First-principles data

## intermediate in the aqueous cleavage of the Ga-N bond of GaCl2(H2O)-NHGa(OH)2(H2O) (a cluster model of GaN) by H2O2 (keeping its O-O bond), 3 further explicit waters, etchant at 1 mol/L, a path on which the metal first binds the new group; at this point: with the bond whole and a new group other than water on the metal
B3LYP-D4/C-PCM results
interatomic distance r(Ga-N) for the bond to the departing group: 1.957 angstrom

## second transition state of Ga-N bond breaking during aqueous etching of GaN with HF (modeled by the Ga(NH2)2(NH3)-NHGa(NH2)2(NH3) cluster), 3 further explicit waters, etchant at 1 mol/L, a path on which the metal first binds the new group; at this point: Ga-N breaks
B3LYP-D4/C-PCM results
interatomic distance r(Ga-N) for the bond to the departing group: 2.999 angstrom
unsigned wavenumber of the imaginary mode: 89 cm^-1